Computed values

[PET-MAD-S 1.6 (machine-learned potential)] BiCu2SbS2F4 in Amm2, orthorhombic (remark: doubtful: the cell and its end members may not have kept one structure): energy of mixing from CuBiSF2 and CuSbSF2 in the Cmcm structure = 6.103 meV/atom